DFT results

Compound	Symmetry	System	Theory	Theoretical width of the largest electronic gap close to E<sub>F</sub> [eV]	Theoretical energy gap between occupied and unoccupied states [eV]
AgAuF<sub>4</sub>	Fmmm, no. 69	K<sub>Ag</sub> center, sublattice concentration 1/4	DFT (LDA)	1.257	0.464